First-principles data

NpP (Pm-3m) by DFT-PBEsol => electronic DOS in a window of about ±0.2 eV centered on the Fermi energy 1.965 states/eV per atom, average Fermi velocity 1.701 10⁵ m/s, spin polarisation near the Fermi level 84.40 %, VRH shear modulus G 29.81 GPa, Young's modulus (Voigt–Reuss–Hill average) 82.56 GPa, maximum spin magnetic moment on a single atom 3.663 μB [observed: NpP (NaCl type, Fm-3m): ordered moment = 1.8 μB (for Np, smaller of two moments in 3+3- structure)]